- tungsten mononitride (111) (space group Pm-3m, cubic): r2SCAN specific surface energy 2.8 J/m²
- InSc₃O₂ (space group Pmmn, orthorhombic): r2SCAN width of the energy window where the principal components of Re ε differ in sign 0.00 eV, chroma 3, L* value 76, CIELAB a* -3, yellowness (b*) -1, minimum principal-axis plasma energy ħω_p,min 1.05 eV
- Ho5CuBi3 (space group P63/mcm): r2SCAN (remark: 4f moments left out; the magnetic order is undecided) maximum local moment m_max 0.15 μB, magnetisation μ0M 0.00 T, magnitude of the spin polarization at the Fermi level 0.00 %, energy gain of the FM state over the most stable alternative spin configuration -3 meV per magnetic atom
- VMg₃S₄ (space group Pm-3m, cubic), temperature: 300, mass of: V, mass: 24.3: Boltzmann equation in r2SCAN+rVV10, with V's mass set to 24.3 (remark: without scattering by spins) phonon thermal conductivity along the b axis at T = 300 K from r²SCAN Boltzmann transport calculations with the mass of one atomic species modified 24.58 W m-1 K-1, r²SCAN Boltzmann transport lattice thermal conductivity κ_lat along c at 300 K with an artificial mass for one element 24.58 W m-1 K-1
- CsSbTe₄ (space group P-1, triclinic), temperature: 300: r2SCAN+rVV10 highest principal lattice thermal conductivity (LTC) at 300 K from an r2SCAN phonon BTE calculation 0.52 W m-1 K-1, r2SCAN-BTE orientationally averaged lattice thermal conductivity at 300 K in the isotopically pure limit 0.34 W m-1 K-1, 4-phonon to total scattering rate ratio for heat-carrying modes (phonon BTE, r2SCAN, 300 K) 20.5 %, cutoff MFP giving half of the total lattice thermal conductivity at 300 K by the BTE with the r2SCAN meta-GGA 2.7 nm, r2SCAN-BTE κl ∥ a at 300 K 0.51 W m-1 K-1, κ_lat,b (300 K, BTE, r2SCAN) 0.24 W m-1 K-1
- Bi₂SrNa₄ (space group R-3m, rhombohedral): an independent-particle absorption spectrum (r2SCAN, shifted to HSE06+D3's gap) computed offset of the absorption edge above Eg 0.20 eV
- Zr₅Ba₁₁Sb₆O₃₃ (space group R3m, rhombohedral): r2SCAN with independent particles and HSE06's gap, at long wavelengths independent-particle birefringence Δn in the long-wavelength limit 0.021, n(0) (IPA) 2.15
- ZnAuPd₂ (space group P4/mmm, tetragonal): r2SCAN shear modulus of elasticity 40 GPa, elastic modulus 110 GPa